{"formula": "Ag2AuIn", "sg": "P4/mmm, No. 123", "xc": "PET-OMat-S (machine-learned potential)", "elastic constant C44 [GPa]": 20.78, "Poisson's ratio (Hill average)": 0.411}
{"formula": "BaRhZn2", "sg": "R-3m, No. 166", "xc": "DFT (PBEsol)", "bulk modulus [GPa]": 61}
{"formula": "Ru2Al3", "sg": "I4/mmm, No. 139", "xc": "DFT (PBEsol)", "energy of formation [eV per atom]": -0.68}
{"formula": "Sr3Sn2O7", "sg": "Cmmm, No. 65", "case": "cell parameters taken from Ba3Sn2O7", "xc": "DFT (PBEsol)", "computed smallest direct gap [eV]": 1.940}